First-principles data

tetragonal FeO6Sb2 (space group #136) by hybrid DFT (HSE06) => formation energy -1.5 eV/atom
hexagonal C2CrSc (space group #194) by DFT (r2SCAN) => net magnetic moment 0.0 μB/atom
MnSnSb2O8 (space group Cmmm) by DFT (r2SCAN) => calculated band gap 0.0 eV
monoclinic ordered Cu2Hg0.6Zn0.4SnS4 (space group #5) by hybrid DFT (HSE06) => calculated band gap with spin-orbit coupling 0.86 eV